Calculated properties

compound	system	theory	result	observed
rock-salt InSb	-	r²SCAN	mean density of states in a window of roughly ±0.2 eV centred on EF 0.610 states/eV per atom; average Fermi velocity 9.639 10⁵ m/s; polycrystalline shear modulus in the Voigt-Reuss-Hill approximation 20.06 GPa; modulus of elasticity (Hill average) 53.67 GPa; elastic stiffness coefficient c11 119.1 GPa; elastic stiffness coefficient c12 23.05 GPa	InSb (F-43m): shear modulus 23 GPa (isotropic average); InSb (zincblende, F-43m): Young's modulus 61.9 GPa (isotropic polycrystal average)
MoSSe	atomically thin sheet	PBEsol	average in-plane Young's modulus of the sheet 123.3 N/m	-